Simulation summary

Co3Ni2Ru3 [Pmm2] / PET-OMat-S (machine-learned potential) / lowest ω_opt(Γ) (< 0 if imaginary): 74.51 cm^-1